DFT results

HfTiZr6Pd4 (I4mm, No. 107)
functional: LAK
remark: doubtful: it includes the strain energy of another functional's geometry
energy of mixing from HfZr3Pd2 and TiZr3Pd2 in the P4mm structure: 3.223 meV/atom